At the HISS+SOC level, CdHg2Zn2Se5 (R3m) shows a computed energy gap of 1.08 eV.
According to HISS, TaRuRh2 (P4/mmm) has a cell volume per atom of 14.1 Å³ per atom.
At the GGA-PBEsol level, CsNaMoCl6 (P312, trigonal) (+1.2% biaxial strain in the (0001) plane) (remark: without LO-TO splitting) shows a highest optical phonon frequency at Γ of 326 cm⁻¹.
According to r²SCAN, CaZn2PI3 (Pm, monoclinic) has a formation energy from the elements of -1.00 eV atom⁻¹.